Within DFT (PBEsol), H diffusion along the coincidence interface of Ru(0001) with β-Si3N4(0001) (25:3 coincidence cell, rotation angle 30°, Si₃N₄ strained by 2.6% and 2.6%) (remark: the same calculation in r2SCAN missed its lab check; an idealized interface) is found to have an E_m(H_i) along [21̄1̄0] of 0.92 eV and an E_m(H_i) along [011̄0] of 0.92 eV.